{"compound": "(0001)-oriented 4H-SiC whose topmost Si atoms each carry one OH", "system": "reaction O-H* + Hf(OtBu)4 → O-Hf(OtBu)3* + tBuOH (Hf(OtBu)4 = tetrakis(tert-butoxo)hafnium), in-plane cell area 1.80 nm²", "method": "ωB97M-V//r2SCAN+rVV10", "remark": "r2SCAN+rVV10 missed its lab check on barriers; on the hexagonally stacked one of this polytype's two terraces", "barrier height measured from the adsorbed state [eV]": 0.47, "TS energy relative to separated reactants [eV]": -0.50}
{"compound": "F-terminated amorphous Al2O3 (7.2 F nm⁻²)", "system": "reaction HfCl4 → HfCl3* + Cl* at a full inhibitor layer of (dimethylamino)trimethylsilane (bound by SiMe3(NMe2) → SiMe3(NMe2)*; 0.9 per nm²), at a gas pressure of 10 Pa, in a 1.11 nm² simulation cell", "method": "transition-state theory on ωB97M-V//r2SCAN+rVV10", "remark": "not checked against measurements; from a constrained structure, not a true saddle; one patch of a glass that a learned potential made; the product can fall back, so it assumes a further step that takes 1 s; the slab has a lower form; with estimated vibrations", "log10 of net reaction events per site per second at 150 °C, disregarding competing reactions": -0.9, "log10 of net reaction events per site per second at 250 °C, disregarding competing reactions": -0.9, "log10 of net reaction events per site per second at 350 °C, disregarding competing reactions": -2.4}
{"compound": "bare Cu(100)", "system": "reaction MoCl5 → MoCl4* + Cl* at a full inhibitor layer of aniline (bound by aniline → C6H6N* + ½ H2; 3.9 per nm²), 1.01 nm² cell", "method": "r2SCAN+rVV10", "remark": "the inhibitors move aside, over an unknown barrier", "partial charge of the reacting Cu atom at the transition state from Bader analysis [e]": 0.18, "partial charge of the reacting Mo atom at the transition state from Bader analysis [e]": 1.60, "partial charge of the reacting Cl atom at the transition state from Bader analysis [e]": -0.57}
{"compound": "wurtzite CoO(0001) with 5.7 bridging OH per nm² (a model of cobalt's native oxide), carrying the product of Mo(CO)6 → Mo(CO)5* + CO", "system": "H2 adsorbed, 1.40 nm² cell", "method": "HSE06-D3(BJ)//r2SCAN+rVV10", "remark": "not checked against measurements", "non-dissociative adsorption energy (negative if bound) [eV]": -0.15}
{"compound": "(0001)-oriented β-Si3N4 surface functionalized with chlorine at 6.0 atoms/nm² and NH at 6.0 groups/nm²", "system": "MoCl5 adsorbed, at a gas pressure of 10 Pa, in a 1.50 nm² simulation cell", "method": "transition-state theory on r2SCAN+rVV10", "remark": "not checked against measurements", "common logarithm of the fraction of sites occupied by the intact molecule at equilibrium at 250 °C, disregarding reactions": -9.8}
{"compound": "Si(100)-(2×1) surface with one OH and one H per dimer and all OH groups aligned on one side of the row", "system": "methoxo(methyl)bis(methylcyclopentadienyl)hafnium adsorbed, in-plane cell area 1.18 nm²", "method": "r2SCAN+rVV10", "shortest distance from the molecule's O to the surface's H [Å]": 1.74, "max. Δd/d0 of the molecule's Hf-O bonds on adsorption [%]": 4}
{"compound": "unpassivated a-HfO2 slab without adsorbates", "system": "reaction [C4H9S]* + Ru(tmm)(CO)3 → [C4H9S]Ru(tmm)(CO)2* + CO (Ru(tmm)(CO)3 = tricarbonyl(trimethylenemethane)ruthenium) at a full inhibitor layer of butanethiol (bound by BuSH → C4H9S* + H*; 0.8 per nm²), in-plane cell area 1.19 nm²", "method": "optB88-vdW//r2SCAN+rVV10", "remark": "not checked against measurements; an unconfirmed saddle; one patch of a glass that a learned potential made", "TS energy relative to separated reactants [eV]": 0.45, "barrier height measured from the adsorbed state [eV]": 1.67}
{"compound": "amorphous SiO2 with 4.1 OH per nm²", "system": "reaction C8H18O3P* + H2 → OctPO3H2 + H* at a full inhibitor layer of octylphosphonic acid (bound by OctPO3H2 + OH* → PC8H18O3* + H2O; 4.1 per nm²), 1.45 nm² cell, gas at 10 Pa", "method": "transition-state theory on rev-vdW-DF2//r2SCAN+rVV10", "remark": "r2SCAN+rVV10 missed its lab check on layers' densities and losses; one patch of a glass that a learned potential made; the loss may only thin the layer; the reference surface relaxed to a lower form; the slab has a lower form", "log10 of net reaction events per site per second at 150 °C, disregarding competing reactions": -14.7, "log10 of net reaction events per site per second at 250 °C, disregarding competing reactions": -11.3, "log10 of net reaction events per site per second at 350 °C, disregarding competing reactions": -9.0, "log10 of net reaction events per site per second at 450 °C, disregarding competing reactions": -7.3}